r2SCAN+U, at the ground state's structure gives Na3GdI3Cl3 in R3, rhombohedral an estimated depth of the Ce³⁺ 5d level below the conduction band edge of 0.73 eV.
PBEsol, at the ground state's structure predicts that SrSCl in Immm, orthorhombic has an estimated depth of the Ce³⁺ 5d level below the conduction band edge of 0.78 eV.
PBEsol, at the ground state's structure predicts that strontium lutetium oxide in Pnma, orthorhombic has an estimated depth of the Ce³⁺ 5d level below the conduction band edge of 0.39 eV.
PBEsol, at the ground state's structure gives K2CaH4 in I4/mmm, tetragonal an estimated depth of the Ce³⁺ 5d level below the conduction band edge of 1.14 eV.
PBEsol, at the ground state's structure predicts that gadolinium fluoride sulfate in P21/c, monoclinic has an estimated depth of the Ce³⁺ 5d level below the conduction band edge of 1.21 eV.
r2SCAN+U, at the ground state's structure predicts that Ca2Mg(PO4)2·2H2O in P-1 has an estimated depth of the Ce³⁺ 5d level below the conduction band edge of 1.75 eV.
r2SCAN+U, at the ground state's structure gives BaLaGaO4 in P212121, orthorhombic an estimated depth of the Ce³⁺ 5d level below the conduction band edge of 0.47 eV.
r2SCAN+U, at the ground state's structure predicts that calcite calcium carbonate in R-3c, rhombohedral has an estimated depth of the Ce³⁺ 5d level below the conduction band edge of 1.68 eV.
r2SCAN+U, at the ground state's structure predicts that Gd2SiO5 in P21/c has an estimated depth of the Ce³⁺ 5d level below the conduction band edge of 0.64 eV.
r2SCAN+U, at the ground state's structure predicts that La2MgHfO6 in R-3 has an estimated depth of the Ce³⁺ 5d level below the conduction band edge of 0.74 eV.
PBEsol, at the ground state's structure gives CaBiO2Cl in P21/m, monoclinic an estimated depth of the Ce³⁺ 5d level below the conduction band edge of 0.07 eV.
r2SCAN+U, at the ground state's structure predicts that double perovskite La2MgSnO6 has an estimated depth of the Ce³⁺ 5d level below the conduction band edge of 0.06 eV.
PBEsol, at the ground state's structure gives Gd2OS2 in Pnma, orthorhombic an estimated depth of the Ce³⁺ 5d level below the conduction band edge of 0.13 eV.
r2SCAN+U, at the ground state's structure predicts that YAlGeO5 in Pbam, orthorhombic has an estimated depth of the Ce³⁺ 5d level below the conduction band edge of 0.33 eV.
r2SCAN+U, at the ground state's structure gives Y6MgSi2S14 in P3, trigonal an estimated depth of the Ce³⁺ 5d level below the conduction band edge of 0.25 eV.
r2SCAN+U, at the ground state's structure predicts that GdB3O6 in C2/c has an estimated depth of the Ce³⁺ 5d level below the conduction band edge of 0.52 eV.
PBEsol, at the ground state's structure predicts that Sr3Al3N5 in P-1, triclinic has an estimated depth of the Ce³⁺ 5d level below the conduction band edge of 0.52 eV.
r2SCAN+U, at the ground state's structure predicts that SrGaAlS4 in Fddd, orthorhombic has an estimated depth of the Ce³⁺ 5d level below the conduction band edge of 1.17 eV.
r2SCAN+U, at the ground state's structure predicts that La4Al2O9 in P21/c has an estimated depth of the Ce³⁺ 5d level below the conduction band edge of 0.20 eV.